## low-density a-InGaZnO4 (ρ = 4.75 g/cm³), O vacancy with two H 3.0 Å away (charge +1; as H2; the missing O was bonded to 1 Ga and 2 Zn; the metals nearest to the vacant site are Ga at 1.8 Å, Zn at 2.6 Å, Zn at 2.8 Å, In at 3.1 Å and Ga at 3.7 Å)
r²SCAN results
remark: not checked against measurements; a learned potential made the glass; the structure isn't a minimum in HSE06; this form is never the stable one in HSE06
second-moment width √M2 of the full In, Ga and H ESR hyperfine envelope: 118.4 mT
RMS field spread σB of the whole In, Ga and H EPR hyperfine pattern about its center of gravity (largest single-nucleus contribution excluded): 3.3 mT
unpaired-spin participation ratio relative to the cell size (about 170 atoms): 0.023

## Sn(NMe2)4 adsorbed on bare bixbyite Y2O3(111), coverage 0.52 per nm², intact
r2SCAN+rVV10 results
remark: not checked against measurements
adsorption energy, negative when adsorption is favourable: -2.87 eV

## germanium-I, Al(Ge)–P(Ge) center, at the measured lattice, charge 0, C3v symmetry, local vibrational mode: the 3rd highest of 3, 2-fold degenerate
r²SCAN results
proportion of the vibrational mode's kinetic energy localised on the phosphorus of the defect: 0.73
fraction of the mode's kinetic energy on a Ge atom 2.41 Å from the defect's P atom (largest fraction among 3 such atoms): 0.06
squared amplitude of the normalized mass-weighted eigenvector on a Ge atom 2.41 Å from the defect P, 2nd largest of 3 such values: 0.06
fraction of the mode's kinetic energy on a Ge atom 2.41 Å from the defect's P atom (3rd largest fraction among 3 such atoms): 0.06
proportion of the vibrational mode's kinetic energy localised on the aluminum of the defect: 0.03

## alpha-gallium(III) nitride, Cd(Ga)–V(N) center, charge +1, spin 1/2, about Cs symmetry, nucleus: Cd with 3 N at 2.17 to 2.18 Å, part of the defect and with the most spin
r2SCAN on HSE06 geometries results
remark: this charge is never the stable one; the isotropic part lacks core polarization
isotropic part of the hyperfine interaction with cadmium-111: -314 MHz
axial part (A∥ − a_iso)/2 of the cadmium-111 hyperfine interaction: -54.0 MHz

## Br-terminated Si(100)-(2×1) (one Br per dimer atom), C atom (in C2H6In; bonded to 3 H and In; one of 2 alike) of reacted InMe3 (split into C2H6BrIn (with Br from the slab, with no bond to the surface) and CH3 (on Si)), areal coverage of 0.85 per square nanometer
r2SCAN+rVV10 results
remark: other products may be lower
length of the C–H bond: 1.09 Å
length of the C–In bond: 2.14 Å
height h above the top non-H atom of the adsorbate-free slab: 2.9 Å

## fluorinated monoclinic HfO2(-111), with 18.3 F per nm², then modified (O replaced by 2 F: 2.3 per nm²), recoil ejection of HfF4 from the surface, kick along the outward normal to the group HfF4 as a whole with ligands that it shared with its neighbours, which has 3 Hf-F and 2 F-Hf bonds to the surface and whose Hf lies 1.52 Å below the highest atom, 1.31 nm² cell at 0 K, one trajectory after a recoil of 10.42 eV
r2SCAN molecular dynamics results
remark: may be off, as the trajectory didn't conserve energy well
instantaneous restoring force experienced by the HfF4 moiety at time 286.74 fs: 3.42 eV/Å
instantaneous restoring force experienced by the HfF4 moiety at time 398.74 fs: -0.53 eV/Å
instantaneous restoring force experienced by the HfF4 moiety at time 436.27 fs: -2.22 eV/Å

## aqueous species WO2(C2H3O2)2(OH)(H2O)⁻, distorted octahedral, singlet, ligand bound by 2 carboxyl O; ligand, in any protonation state: acetate
ωB97M-V/SMD//B3LYP-D4 with no outer waters results
energy of the highest occupied molecular orbital: -10.198 eV
E_LUMO (possibly a diffuse state): 0.740 eV
continuum solvation free energy ΔG_solv: -308.5 kJ/mol
electric dipole moment μ (centre-of-mass origin): 13.29 D

## gallium at the coincidence-lattice interface of molybdenum (110) with the (0001) face of β-phase Si3N4, 1.05 nm² of interface per solute atom, surface cell ratio 15:2, relative rotation 19.5°, residual Si3N4 strain 3.6% / 1.5%
RPBE results
remark: not checked against measurements; an idealized interface, with no sites tried inside the Si3N4
solute binding energy at the most stable site relative to a substitutional site in bulk Mo, negative if bound: -0.68 eV

## a 6-atom Co cluster on bare rutile TiO2(110), lowest form found, unreacted with the surface
rev-vdW-DF2 results
remark: the same calculation in r2SCAN+rVV10 missed its lab check; an atom lies within the surface; includes the cost of raising sunken adatoms to the surface; another search's cluster is lower in this method; depends on the slab's thickness
energy per atom to break the cluster up completely into isolated adatoms on the surface: 0.26 eV
single-atom removal energy, referenced to an isolated adatom on the surface: 0.36 eV

## reaction Zr(CH3O)(MeCp)(CH3)* → Zr(CH3O)(CH3)* + (MeCp)* on Si-terminated ZrSi2(021) (axes c < a < b)
r2SCAN+rVV10//rev-vdW-DF2 results
remark: this method puts whole depositions too far uphill
energy change of the surface reaction, each species adsorbed on its own: 0.83 eV

## Al0.25Ga0.75N capped with Si3N4 on its polar surfaces, N vacancy (charge -1; 3.7 Å into the amorphous Si3N4 from the interface at the N face (000-1) of Al0.25Ga0.75N; nearest its centre are Si at 1.1 Å, Si at 2.2 Å and Si at 2.4 Å) in a stack
PBEsol on HSE06 geometries results
remark: atoms' shifts narrowly missed their lab check; one small model of the interface
initial-state shift in the 1s binding energy of one nitrogen atom caused by the defect centered 2.9 Å away: -0.21 eV
initial-state shift in the 2p binding energy of one silicon atom caused by the defect centered 3.1 Å away: -0.03 eV
initial-state shift in the 1s binding energy of one nitrogen atom caused by the defect centered 3.2 Å away: -0.49 eV
initial-state contribution to the defect-induced N 1s binding-energy shift ΔEB of an individual atom 3.3 Å from the defect center (algebraically lower of 2 distinct shifts at that distance): -0.61 eV
initial-state contribution to the defect-induced N 1s binding-energy shift ΔEB of an individual atom 3.3 Å from the defect center (algebraically higher of 2 distinct shifts at that distance): -0.26 eV
initial-state shift in the 2p binding energy of one silicon atom caused by the defect centered 3.3 Å away: -0.01 eV

## titanium monocarbide (TiC) (space group Fm-3m), vacancy-mediated migration of Fe, C-site substitutional–vacancy pair, vacancy also on the C site
PBEsol on r2SCAN geometries results
remark: not checked against measurements
vacancy–solute binding energy, positive for attraction: 0.08 eV

## oxidation of the Ge–Si bond in the SiGe cluster model GeH(SiH3)(OH)-SiH3 by ClO⁻ in water, extra explicit H2O: 3, etchant: 1 M, path: alternative to the lowest found, mechanism: one-step oxidation
PBE0-D3(BJ)/SMD//B3LYP-D4 results
remark: this method missed its lab check; only the oxidant's O transfer was searched, and its Cl transfer may be much faster; ωB97M-V's barriers for Ge and SiGe are far above those from measured etch rates
Gibbs free energy barrier at 25 °C (largest rise from the reactants or any preceding minimum): 45.3 kJ/mol

## 4H-SiC (space group P63mc), F on C's site next to vanadium (V, which isn't a vacancy) on Si's site, 4H polytype, charge +2, spin 1, on the hexagonal site of C and the quasi-cubic site of Si, about C1 symmetry, nucleus: F with 1 Si at 1.86 Å and 1 V at 2.06 Å, part of the defect, 2.06 Å from the atom with the most spin
HSE results
remark: in a test radical the isotropic part was over 25% off the all-electron value
smallest-magnitude principal value of the ¹⁹F hyperfine tensor: 8.92 MHz
middle-magnitude ¹⁹F HFC tensor principal component: -9.90 MHz
¹⁹F hyperfine A-tensor eigenvalue with the largest absolute value: 18.1 MHz
core-polarization contribution to the isotropic ¹⁹F hyperfine constant: -4.34 MHz

## bare Mo(110), one impact of a neutral 25 eV Kr atom, incident along the normal, on a line that passes 0.87 Å from Mo at the top and 0.84 Å from Mo 2.1 Å below the top, slab at 0 K, depths below the host's highest atom, negative above it
r2SCAN molecular dynamics results
remark: one trajectory, not a mean
ΔE_pot(t = 51.2 fs): 8.13 eV
ΔE_pot(t = 77 fs): 10.98 eV
ΔE_pot(t = 104.4 fs): 12.54 eV
ΔE_pot(t = 130.3 fs): 15.17 eV
ΔE_pot(t = 179.2 fs): 12.03 eV
ΔE_pot(t = 203.5 fs): 10.30 eV

## 2H-aluminium nitride, Cl(i) defect
HSE results
remark: a lower state may be missing; a charge may not be stable; a further charge may be stable; this method missed its lab check
most positive stable charge state: 1 e

## 2H-molybdenum(IV) sulfide, Re(Mo)–Se(S) center, 2H polytype, at the measured lattice, charge -1, atom: Se with 2 Mo at 2.52 to 2.56 Å, 1 Re at 2.54 Å and 7 S at 3.01 to 3.23 Å, part of the defect
r2SCAN ΔSCF results
remark: such values missed their lab check, which had only other elements
Se 3d core-level shift with respect to Se_S in the 0 charge state: -0.45 eV
Se 3d initial-state CLS vs. Se_S (q = 0): -0.34 eV
Se 3d XPS shift due to final-state effects (referenced to selenium substituting for sulfur in the 0 charge state): -0.11 eV

## unsupported (01-11) film of hexagonal (P-3m1) La2O3, 6 cation layers thick, Cl-substituted ending, 1 times 2 Cl in place of one O, per face per 55 Å² cell, 2×1, hkl relative to a 3.9 Å × 3.9 Å × 6.1 Å cell
r2SCAN on r2SCAN+rVV10 geometries results
remark: not checked against measurements
γ_surf (mean of both faces, relative to the crystal and free HCl and H2O at 0 K): -0.18 J/m^2
energy relative to the bulk hexagonal (P-3m1) phase and free HCl and H2O at 0 K: -50.2 meV per cation
reaction energy relative to the bare film per O replaced by 2 Cl, consuming HCl and releasing H2O (negative if favorable): -3.169 eV
magnitude of the vacuum-level step across the film: 0.00 eV

## amorphous Si3N4 with 4.3 F and 4.3 NH per nm², etch step (*N)2SiF2 + H(g) → (*N)SiHF2 + *N• (H• breaking the Si-N back bond, from the Si side; once the site has reacted with 1 HF), at a site with one Si that starts bonded to F at 1.58, F at 1.58, N at 1.72 and N at 1.74 Å, whose 1.74 Å bond breaks, 1.16 nm² cell
r2SCAN+rVV10 results
remark: not checked against measurements; its edge-sharing tetrahedra may be unusually reactive; one patch of a glass that a learned potential made; one site of one small amorphous model; the surface is metastable, as it has a lower form
product energy relative to the separated reactants: 0.00 eV

## amorphous HfO2 on monolayer WSe2, O atom (bonded to 4 Hf at 2.13 to 2.35 Å; 2.1 Å from the defect's centre; 6.3 Å into the amorphous HfO2 from the interface) at an O vacancy (charge +2; 4.2 Å into the amorphous HfO2 from the interface) in a stack
HSE06 ΔSCF on HSE06+D3(BJ) geometries results
remark: atoms' shifts narrowly missed their lab check; one small model of the interface; atoms move off their sites
O 1s chemical shift relative to the same atom in the absence of the defect: 0.57 eV

## Si4O5N2 layer on the (001) surface of silicon, Si atom (bonded to 3 O at 1.59 to 1.62 Å and 1 N at 1.70 Å; bonded to the added O; 1.1 Å into the amorphous Si4O5N2 from the interface) at interstitial O (charge 0; 0.5 Å into the Si from the interface) in a stack
PBEsol ΔSCF on HSE06 geometries results
remark: atoms' shifts narrowly missed their lab check; one small model of the interface; the frozen core made Si's shifts 12% too large in test molecules; includes this model's interface dipole
Si 2p CLS vs. the average BE inside defect-free Si: 2.50 eV
initial-state term of the Si 2p XPS chemical shift, measured from the mean peak position within the Si layer of the defect-free model: 0.75 eV
screening contribution to the Si 2p binding-energy shift with respect to the average inside the silicon without the defect: 1.75 eV

## ordered In0.75Al0.25As (space group P-43m), Au(In) defect, ordered alloy
DD-RSH-CAM results
remark: spin-orbit coupling matters here, and is left out; less sure for a partly filled d or f shell; a charge may not be stable
ε(2−/−) − Ev: 1.00 eV
Ec − ε(2−/−): 0.16 eV

## rock-salt BaO supercell with 1 of its 16 Ba atoms replaced by Mg, sp. gr. R3m, zero-stress lattice held fixed, one domain at 0 K, pseudocubic a, b, c from shortest to longest
r2SCAN+rVV10 with PBEsol's Born charges and ε∞ results
remark: not checked against measurements; the cell is polar, so this may be a frozen ferroelectric's response
effective k value along c over ±1 MV/cm: 34.8
dielectric polarization induced by a c-axis bias of 1 MV/cm of the stiffer polarity: 2.94 μC/cm²
electrostatic energy density stored under a c-axis field of 1 MV/cm in the stiffer sense: 1.46 J/cm³
field-induced polarization at 1 MV/cm along c (softer field polarity): 3.04 μC/cm²
ESD at 1 MV/cm (along c, softer polarity): 1.52 J/cm³

## polar o-Hf0.5Zr0.5O2 co-doped on the cation sublattice with Mg (3.12%) and Ta (6.25%), 0 GPa, Zr15Hf14Ta2MgO64 quasirandom supercell, single configuration
r2SCAN+rVV10 results
effective number of nearest neighbors of Ta: 6.6
mean bond length of tantalum atoms: 2.045 Å
effective number of nearest neighbors of Hf: 6.8
mean bond length of hafnium atoms: 2.130 Å
effective number of nearest neighbors of Zr: 6.7
mean bond length of zirconium atoms: 2.142 Å

## alpha-quartz GeO2 (space group P3121), Si on Ge's site next to Y on Ge's site, charge -1, C1 symmetry, local vibrational mode: the 5th highest of 7, in a phonon gap
r²SCAN results
remark: its lab check passed, but had no case like this; the structure may be metastable in r2SCAN
harmonic vibrational frequency shift on substituting ³⁰Si for the defect's ²⁸Si: -2.1 1/cm

## monoclinic gallia, Nb(Ga) defect, Ga(oct) site, q = +1, 1 unpaired electron
HSE results
nearest-neighbor Nb–O distance: 1.97 Å
radial force constant of the shortest Nb–O pair: 9.9 eV/Å²
2nd to 3rd shortest Nb–O interatomic distance: 2.00 Å
Nb–O stretching force constant for the 2nd to 3rd nearest O atoms: 10.5 eV/Å²
d(Nb–O) for the 4th nearest O atom: 2.04 Å
bond-stretching force constant k between Nb and its 4th closest O atom: 6.1 eV/Å²

## CHCCCHCHO* dissociation to CHCCCHCO* + H* at the (100) surface of iridium
RPBE//rev-vdW-DF2 results
ETS − EIS, with the adsorbed reactant as initial state: 0.48 eV

## amorphous Ru72B28 with one added Pd atom, starting positions at the largest voids, after relaxation, mean over sites
RPBE on r2SCAN geometries results
remark: not checked against measurements; a learned potential made the glass
E_sol (ref. bulk Pd): 1.29 eV
saddle-point solution energy of the lowest-barrier hop vs. bulk Pd: 3.06 eV

## monoclinic ZrO2 (space group P21/c), Cl on O's site next to Ta on Zr's site, charge +1, spin 1/2, on the O site with 3 Zr at a mean 2.09 Å, about C1 symmetry, nucleus: Zr with 7 O at 2.04 to 2.32 Å, 4.0 Å from the atom with the most spin
PBEsol on HSE06 geometries results
remark: hardly checked against measurements for such a metal; the isotropic part lacks core polarization
Zr-91 spin-dipolar hyperfine constant A_dip (A∥ = A_iso + 2A_dip): 1.31 MHz

## single B atom inserted into amorphous Ta4N5, in one cell, at the highest saddle of the easiest endless path, with nearby atoms N 1.44, N 1.55, Ta 2.41, Ta 2.47, Ta 2.71 Å away, without zero-point energy
r²SCAN results
remark: not checked against measurements; for H in metallic glasses such barriers are mostly above the measured ones; a learned potential made the glass
E_perm per atom vs. α-rhombohedral B: 2.07 eV

## amorphous In-Ga-Zn oxide (In:Ga:Zn = 3:2:1), Ga atom (bonded to 4 O; 3.70 Å from the defect) at interstitial H (charge -1; as H on metal; nearest metals Zn at 1.7 Å, In at 1.8 Å, In at 2.6 Å, In at 3.3 Å and Ga at 3.7 Å)
r²SCAN results
remark: such values missed their lab check; a learned potential made the glass; usually not the lowest form at this charge
⁷¹Ga C_Q: 21.7 MHz
η (EFG): 0.38

## gallium(III) arsenide (GaAs) (space group F-43m), Cu substituting for Ga at an undissociated screw dislocation, Burgers vector 1/2⟨110⟩, line along ⟨110⟩, core structure: glide set, reconstructed with a double period, one defect per 16.0 Å of line
HSE06 on r2SCAN geometries results
remark: the same calculation in r2SCAN missed its lab check in Si
defect–dislocation binding energy at EF = EV + 0.17 eV, positive for attraction: 1.48 eV
defect–dislocation binding energy at EF = EV + 1.16 eV, positive for attraction: 0.46 eV